formula & space group & case & functional & remark & result \\
\hline
a-HfO2 on a-InGaZnO4 & - & O atom (bonded to 2 Zn at 1.87 to 1.96 Å and 1 In at 2.07 Å; 1.7 Å from the defect's centre; at the interface) at interstitial H (charge +1; 1.7 Å into the amorphous HfO2 from the interface) in a stack & r²SCAN ΔSCF on HSE06 geometries & atoms' shifts narrowly missed their lab check; one small model of the interface & core-level O 1s binding-energy shift (relative to the mean line inside the atom's own layer without the defect) 0.33 eV \\
monoclinic Ga2O3 & - & In(Ga)-Li(Ga), charge -2, on the Ga site with 6 O at 1.94 to 2.07 Å, atom: O with 2 Ga at 1.81 to 1.97 Å, 1 Li at 2.10 Å and 1 In at 2.13 Å, 2.1 Å from the defect & HSE06 ΔSCF on r²SCAN geometries & such values missed their lab check & oxygen 1s core-electron binding energy minus its value at the same site in the defect-free lattice -1.40 eV; O 1s binding energy minus its site-averaged value in the defect-free lattice -1.30 eV \\
amorphous In-Zn oxide (In:Zn = 1:5) & - & O atom (of a hydroxyl; neighbours Zn at 1.97 Å (which has 4 O), Zn at 2.01 Å (4 O), Zn at 2.02 Å (4 O); H at 1.032 Å; 1.03 Å from the defect) at interstitial H (charge +1; as a hydroxyl; nearest metals Zn at 2.3 Å, Zn at 2.3 Å, Zn at 2.6 Å, Zn at 2.6 Å and Zn at 2.7 Å) & HSE06 ΔSCF on r²SCAN geometries & a learned potential made the glass; without the cell's charged background, about 0.2 eV higher per unit of positive charge & O 1s XPS binding energy shift vs. the mean over O atoms in the defect-free film 1.02 eV \\
SiO2 layer on the (110) surface of silicon & - & O atom (bonded to 2 Si at 1.61 to 1.65 Å with an angle of 145°; 4.0 Å from the defect's centre; 0.4 Å into the amorphous SiO2 from the interface) at interstitial O (charge 0; 2.0 Å into the Si from the interface) in a stack & HSE06 ΔSCF & atoms' shifts narrowly missed their lab check; one small model of the interface & O 1s binding energy shift relative to the average inside the defect-free amorphous SiO2 -0.91 eV \\
a-InGaO (In:Ga = 2:1) & - & O atom (neighbours Ga at 1.87 Å (which has 4 O), Ga at 1.91 Å (4 O), In at 2.33 Å (6 O), In at 2.37 Å (7 O); 3.96 Å from the defect) at an O vacancy (charge 0; the missing O was bonded to 3 In and 1 Ga; nearest metals In at 2.0 Å, In at 2.1 Å, In at 2.1 Å, Ga at 2.3 Å and Ga at 4.0 Å) & r²SCAN ΔSCF & not checked against measurements; a learned potential made the glass; it may ionize in a larger cell & O 1s XPS binding energy shift vs. the mean over O atoms in the defect-free film 0.37 eV \\
HfO2/SiO2 on strained Si0.5Ge0.5(001) with the in-plane lattice constant of Si & - & O atom (bonded to 2 Si at 1.62 to 1.69 Å with an angle of 141°; 3.4 Å from the defect's centre; 1.0 Å into the amorphous SiO2 from the Si0.5Ge0.5/SiO2 interface at the channel's upper face) at a Si dangling bond (backed by two Si and one Ge) (charge -1; 0.2 Å into the Si0.5Ge0.5 from the Si0.5Ge0.5/SiO2 interface at the channel's upper face) in a stack & HSE06 ΔSCF & atoms' shifts narrowly missed their lab check; one small model of the interface; the alloy is an ordered stand-in & ΔBE (O 1s, same atom, with defect minus without) -0.52 eV \\
monoclinic HfO2 & P21/c & Al on Hf's site next to Nb on Hf's site, charge 0, atom: O with 1 Al at 2.02 Å, 1 Nb at 2.05 Å and 1 Hf at 2.13 Å, 2.0 Å from the defect & HSE06 ΔSCF on r²SCAN geometries & such values missed their lab check & oxygen 1s core-electron binding energy minus its value at the same site in the defect-free lattice -0.02 eV; O 1s binding energy minus its site-averaged value in the defect-free lattice -0.28 eV \\
α-cristobalite SiO2(101) with a surface NH2 density of 4.9 nm⁻² & - & O atom (in O2; bonded to O, and to Si of the surface) of reacted O3 (split into H2NO (with NH2 from the slab, with no bond to the surface) and O2 (on Si)), 0.61 nm⁻² coverage & PBEsol ΔSCF on r²SCAN+rVV10 geometries & not checked against measurements; one of several forms of this termination; the surface is metastable, as it has a lower form; other products may be lower & O 1s core-level shift with respect to O bound to another O in gaseous O3 -4.55 eV \\
HfO2/SiO2 on Si(001) & - & O atom (bonded to 1 Si at 1.60 Å and 1 Hf at 2.04 Å with an angle of 124°; 2.7 Å from the defect's centre; 0.5 Å into the amorphous SiO2 from the SiO2/HfO2 interface nearest the channel's upper face) at interstitial O (charge -2; 3.1 Å into the amorphous SiO2 from the SiO2/HfO2 interface nearest the channel's upper face) in a stack & HSE06 ΔSCF & atoms' shifts narrowly missed their lab check; one small model of the interface; includes a wider rearrangement of the stack; atoms move off their sites & ΔBE (O 1s, same atom, with defect minus without) -2.00 eV \\
amorphous InGaZnO4 cooled from the melt at 270 K/ps & - & hydroxyl's O at interstitial H (charge -1; with two electrons trapped on metals) & LAK ΔSCF on r²SCAN geometries & a learned potential made the glass; without the cell's charged background, about 0.2 eV higher per unit of positive charge; some sites may ionize in a larger cell; some sites aren't minima in HSE06; most sites include a lasting rearrangement of the glass; most sites are probably less stable than at charge +1 & O 1s XPS binding energy shift from the oxygen average of the defect-free film, mean of the 5 sites coordinated to 1 In and 2 Zn 1.33 eV \\
amorphous In-Ga-Zn oxide (In:Ga:Zn = 3:2:1) & - & O atom (neighbours Ga at 1.91 Å (which has 4 O), In at 2.05 Å (5 O), In at 2.14 Å (5 O); 2.52 Å from the defect) at an O vacancy holding one H (charge -1; as H on metal; the missing O was bonded to 2 In, 1 Ga and 1 Zn; nearest metals Ga at 1.9 Å, Zn at 2.1 Å, In at 2.2 Å, In at 2.4 Å and In at 3.6 Å) & HSE06 ΔSCF on r²SCAN geometries & not checked against measurements; a learned potential made the glass; it may ionize in a larger cell; metals trap two of the electrons, and in HSE06 such forms are almost never as stable as charge +1; without the cell's charged background, about 0.2 eV higher per unit of positive charge & O 1s XPS binding energy shift vs. the mean over O atoms in the defect-free film -0.80 eV \\
ordered Hf0.5Zr0.5O2 & #7 & Ga(Hf)-N(O), polar orthorhombic phase, Hf and Zr in alternate (001) planes, charge +2, on the O site with 2 Hf at 2.12 to 2.24 Å and 2 Zr at 2.15 to 2.26 Å, atom: O with 1 N at 1.47 Å, 1 Hf at 2.25 Å and 2 Zr at 2.26 to 2.30 Å, 1.5 Å from the defect & HSE06 ΔSCF on r²SCAN geometries & such values missed their lab check & oxygen 1s core-electron binding energy minus its value at the same site in the defect-free lattice 2.28 eV; O 1s binding energy minus its site-averaged value in the defect-free lattice 2.51 eV \\
In-Ga-Zn oxide (amorphous, 4:1:1 metal atomic ratio) & - & O atom (of those within 4 Å) whose 1s level changes most at interstitial H (charge -1) & r²SCAN ΔSCF & not checked against measurements; a learned potential made the glass; without the cell's charged background, about 0.2 eV higher per unit of positive charge; some sites aren't minima in HSE06; some sites include a lasting rearrangement of the glass; most sites probably have a lower form & average O 1s binding energy shift of 28 sites with respect to the O average in the defect-free film -0.30 eV; ΔBE(O 1s) relative to the O mean in the defect-free film (min of 28 sites) -1.00 eV; highest of 28 site-resolved oxygen 1s binding-energy shifts, with the oxygen mean in the defect-free film taken as zero 0.70 eV; O 1s XPS binding energy shift from the oxygen average of the defect-free film, mean of the 3 sites coordinated to 2 In and 1 Ga -0.09 eV; avg. ΔBE(O 1s) (3 sites bonded to 2 In + 1 Ga + 1 Zn, vs. mean O BE of the defect-free film) -0.25 eV; O 1s XPS binding energy shift from the oxygen average of the defect-free film, mean of the 4 sites coordinated to 2 In and 1 Zn -0.73 eV \\
ZrSiO4 & #141 & Y(Zr)-V(O), charge -1, atom: O with 1 Si at 1.61 Å, 1 Zr at 2.20 Å and 1 Y at 2.24 Å, 2.2 Å from the defect & PBEsol ΔSCF on r²SCAN geometries & such values missed their lab check & O 1s core-level shift relative to the perfect crystal -0.56 eV \\
In-Ga-Zn oxide (amorphous, 2:1:1 metal atomic ratio) & - & random atom, without defects & HSE06 ΔSCF on r²SCAN geometries & not checked against measurements; a learned potential made the glass & O 1s XPS binding energy shift from the oxygen average of the defect-free film, mean of the 7 sites coordinated to 3 In and 1 Ga 0.17 eV; O 1s XPS binding-energy shift from the element's average in the defect-free film (mean over the 7 sites 4-fold coordinated by In) -0.19 eV; avg. ΔBE(O 1s) (4 sites bonded to 1 In + 2 Ga + 1 Zn, vs. mean O BE of the defect-free film) 0.61 eV \\
TiN(111) with NH adsorbed at 100% of the lattice positions that the next N atoms would occupy & - & O atom (bonded to Ti of the surface; accepting an H bond from O) of reacted H2O2 (split into O (on Ti) and H2O (with no bond to the surface)), 1.08 nm⁻² coverage & r²SCAN ΔSCF on r²SCAN+rVV10 geometries & not checked against measurements; an idealized termination; other products may be lower & vacuum-referenced O 1s binding-energy shift ΔE_b (adsorbate-free work function φ added) from O attached to H and O in gaseous H2O2 -9.07 eV; initial-state part of the O 1s shift (relative to O bonded to H and O in gaseous H2O2, after adding the adsorbate-free surface's work function) -4.67 eV; final-state (screening) part of the O 1s shift (relative to O bonded to H and O in gaseous H2O2, after adding the adsorbate-free surface's work function) -4.40 eV \\
hydroxylated wurtzite ZnO(10-10) with 3.0 terminal OH, 3.0 bridging OH and 3.0 H2O per nm² & - & O atom (in C2H3O2; bonded to C, and to Zn of the surface) of reacted acetic acid (split into C2H3O2 (on Zn) and H (on O)), 0.75 nm⁻² coverage & PBEsol ΔSCF on r²SCAN+rVV10 geometries & not checked against measurements; other products may be lower & O 1s binding energy shift relative to O bonded to C in gas-phase AcOH -1.94 eV \\
uncovered, distorted (100) face of TaN in its cubic phase & - & O atom (in OS; bonded to S, and to Ta of the surface) of reacted SOCl2 (split into OS (on Ta) and 2 × Cl (on Ta)), 0.65 nm⁻² coverage & PBEsol ΔSCF on r²SCAN+rVV10 geometries & not checked against measurements; the thin slab distorts; the surface is metastable, as it has a lower form; the slab is probably too thin, so it may be 0.4 eV off; other products may be lower & O 1s BE shift (after adding the work function of the surface without adsorbates, reference: O attached to S in SOCl2 vapor) -4.80 eV \\
a-InGaO (In:Ga = 1:2) & - & O atom (neighbours Ga at 1.85 Å (which has 4 O), Ga at 1.92 Å (4 O), Ga at 1.94 Å (5 O)), sample 6, generated by quenching, no defect introduced & HSE06 ΔSCF on r²SCAN geometries & not checked against measurements; a learned potential made the glass & O 1s XPS binding energy shift vs. the mean over O atoms in the defect-free film 0.29 eV \\
zircon-type HfSiO4 & - & Cu(Hf) center, charge -3, atom: O with 1 Si at 1.60 Å, 1 Hf at 2.11 Å and 1 Cu at 2.18 Å, 2.2 Å from the defect & r²SCAN ΔSCF & such values missed their lab check & O 1s core-level shift relative to the perfect crystal -1.80 eV; initial-state component of the oxygen 1s XPS chemical shift, referenced to the defect-free host -1.72 eV; final-state contribution to the O 1s core-level shift relative to the perfect crystal -0.08 eV \\
amorphous Ga-Zn oxide (Ga:Zn = 1:1) & - & O atom (of a hydroxyl; neighbours Ga at 1.88 Å (which has 4 O), Zn at 1.94 Å (4 O); H at 0.981 Å; 0.98 Å from the defect) at interstitial H (charge +1; as a hydroxyl; nearest metals Zn at 2.3 Å, Zn at 2.3 Å, Ga at 2.4 Å, Zn at 2.5 Å and Ga at 3.0 Å) & r²SCAN ΔSCF & a learned potential made the glass; without the cell's charged background, about 0.2 eV higher per unit of positive charge & O 1s XPS binding energy shift vs. the mean over O atoms in the defect-free film 1.65 eV \\
amorphous In-Zn oxide (In:Zn = 2:1) & - & O atom (neighbours Zn at 2.06 Å (which has 4 O), In at 2.12 Å (5 O), In at 2.17 Å (6 O), In at 2.37 Å (6 O)), defect-free, quenched sample 6 & r²SCAN ΔSCF & not checked against measurements; a learned potential made the glass & O 1s XPS binding energy shift vs. the mean over O atoms in the defect-free film -0.42 eV \\
amorphous In-Ga oxide (In:Ga = 3:1) & - & O atom (neighbours In at 2.02 Å (which has 4 O), In at 2.12 Å (5 O), In at 2.13 Å (6 O); 3.0 Å from the defect) at an O vacancy holding one H (charge +1; as H on metal; the missing O was bonded to 3 In and 1 Ga; nearest metals In at 2.0 Å, In at 2.4 Å, Ga at 2.5 Å, In at 2.6 Å and In at 2.8 Å) & HSE06 ΔSCF on r²SCAN geometries & not checked against measurements; a learned potential made the glass; includes a lasting rearrangement of the glass; without the cell's charged background, about 0.2 eV higher per unit of positive charge & O 1s XPS binding energy shift vs. the mean over O atoms in the defect-free film -0.38 eV \\
alpha-Al2O3 & - & Ga(Al)-La(Al), charge 0, atom: O with 3 Al at 1.83 to 1.94 Å and 1 La at 2.49 Å, 2.5 Å from the defect & HSE06 ΔSCF on r²SCAN geometries & such values missed their lab check & O 1s core-level shift relative to the perfect crystal -0.59 eV \\
a-Al2O3 on a-InGaZnO4 & - & O atom (bonded to 1 Ga at 1.97 Å, 1 Zn at 2.09 Å and 2 In at 2.11 to 2.45 Å; 1.2 Å from the defect's centre; 6.8 Å into the amorphous InGaZnO4 from the other interface) at an O vacancy (charge +2; 6.4 Å into the amorphous InGaZnO4 from the interface) in a stack & HSE06 ΔSCF & atoms' shifts narrowly missed their lab check; one small model of the interface; includes a wider rearrangement of the stack; atoms move off their sites; the defect has rebonded away from its first site & O 1s binding energy shift relative to the average inside the defect-free amorphous InGaZnO4 1.03 eV \\
baddeleyite (ZrO2) & - & Au(Zr) center, charge -1, atom: O with 3 Zr at 2.05 to 2.18 Å, 3.0 Å from the defect & r²SCAN ΔSCF & such values missed their lab check & oxygen 1s core-electron binding energy minus its value at the same site in the defect-free lattice -0.91 eV; O 1s binding energy minus its site-averaged value in the defect-free lattice -0.69 eV; O 1s initial-state CLS vs. the equivalent site in defect-free bulk -0.84 eV; screening contribution to the O 1s binding-energy shift with respect to the corresponding site in the pristine crystal -0.07 eV \\
amorphous In-Ga-Zn oxide (In:Ga:Zn = 1:4:1) & - & O atom (neighbours Ga at 1.86 Å (which has 4 O), Ga at 1.89 Å (4 O), Ga at 2.06 Å (4 O); H at 2.28 Å; 2.28 Å from the defect) at interstitial H (charge -1; as H on metal; nearest metals Ga at 1.7 Å, Ga at 1.8 Å, Ga at 2.6 Å, Zn at 2.7 Å and In at 3.1 Å) & r²SCAN ΔSCF & not checked against measurements; a learned potential made the glass; usually not the lowest form at this charge; without the cell's charged background, about 0.2 eV higher per unit of positive charge & O 1s XPS binding energy shift vs. the mean over O atoms in the defect-free film -0.18 eV \\
a-Al2O3 on a-InGaZn4O7 & - & O atom (bonded to 3 Zn at 1.90 to 2.04 Å and 1 Sn at 2.09 Å; bonded to the added Sn; 6.2 Å into the amorphous InGaZn4O7 from the other interface) at Sn on Zn's site with added H (charge +3; 6.2 Å into the amorphous InGaZn4O7 from the interface) in a stack & HSE06 ΔSCF & atoms' shifts narrowly missed their lab check; one small model of the interface; includes a wider rearrangement of the stack & ΔBE (O 1s, same atom, with defect minus without) 1.04 eV \\
a-HfO2 on a-In3GaZn2O8 & - & O atom (bonded to 1 H at 1.01 Å, 2 Hf at 2.27 to 2.33 Å and 1 In at 2.36 Å; bonded to the added H; 0.5 Å into the amorphous HfO2 from the interface) at an O vacancy with added 2 H (charge +4; at the interface) in a stack & PBEsol ΔSCF on HSE06 geometries & atoms' shifts narrowly missed their lab check; one small model of the interface; includes a wider rearrangement of the stack; the passivant doesn't stay bonded at the defect & O 1s binding energy shift relative to the average inside the defect-free amorphous HfO2 1.58 eV; initial-state contribution to the O 1s core-level shift relative to the mean line position inside defect-free amorphous HfO2 1.39 eV; total minus initial-state O 1s BE shift, both measured from the mean line inside the amorphous HfO2 with the defect absent 0.19 eV \\
In-Ga-Zn oxide (amorphous, 1:3:2 metal atomic ratio) & - & O atom (neighbours Ga at 1.82 Å (which has 4 O), Ga at 1.88 Å (4 O), In at 2.11 Å (5 O)), sample 6, generated by quenching, no defect introduced & HSE06 ΔSCF on r²SCAN geometries & not checked against measurements; a learned potential made the glass & O 1s XPS binding energy shift vs. the mean over O atoms in the defect-free film 0.19 eV \\
hydroxylated hexagonal La2O3(0001), with 10.0 OH per nm² & - & surface O atom (bonded to H and 2 La, and to Zr of the adsorbate; donating an H bond to O; level with the adsorbate-free surface's top heavy atom; one of 2 alike) beside the adsorbed product of the step O-H* + ZrCl4 → O-ZrCl3* + HCl, coverage 0.83 per nm² & r²SCAN ΔSCF on r²SCAN+rVV10 geometries & its lab check passed, but had no case like this; one of several forms of this termination; the surface is metastable, as it has a lower form; the substrate's O line converged slowly; the product may have lower forms; a little less sure, as it converged slowly & XPS chemical shift of O 1s from the substrate component 2.57 eV; final-state component of the O 1s CLS (referenced to the substrate line) 1.13 eV \\
In-Ga-Zn oxide (amorphous, 2:3:1 metal atomic ratio) & - & O atom (of a hydroxyl; neighbours In at 2.23 Å (which has 4 O), In at 2.28 Å (6 O), In at 2.40 Å (6 O); H at 0.978 Å; 0.98 Å from the defect) at an O vacancy holding two H (charge +2; as one H on metal and a hydroxyl; the missing O was bonded to 2 In and 1 Ga; nearest metals Ga at 1.8 Å, In at 2.1 Å, In at 2.5 Å, Ga at 2.9 Å and Zn at 3.1 Å) & r²SCAN ΔSCF & a learned potential made the glass; without the cell's charged background, about 0.2 eV higher per unit of positive charge & O 1s XPS binding energy shift vs. the mean over O atoms in the defect-free film 1.41 eV \\